Calculated properties

crystal	space group	case	method	remark	ΔEf [eV]
zirconium oxide (Zr₂O)	P-3m1	Oᵢ⁰, supercell size: 27 atoms, chemical potential limit: O-rich	SevenNet-l3i5 (machine-learned potential)	doubtful: it relaxed to a cell whose proportions differ from the given one's by over 8%	-4.11
Nb-Mo compound Nb₃Mo₁₃	Pm-3m	V_{Mo}⁰ (site 4 of 4), supercell size: 32 atoms, chemical potential limit: Mo-rich	vdW-DF2	doubtful: it includes the strain energy of another functional's geometry	2.12
Cs₂NaNbOF₅	I4mm	V_{Cs}⁰, 30-atom supercell, referenced to the pure elements	r²SCAN+SOC	doubtful: it includes the strain energy of another functional's geometry	1.38
scandium indium gallium nitride (ScIn₆GaN₈)	C2/m	V_{N}⁰ (site 3 of 4), 32-atom supercell, referenced to the pure elements	SevenNet-0 (machine-learned potential)	-	2.11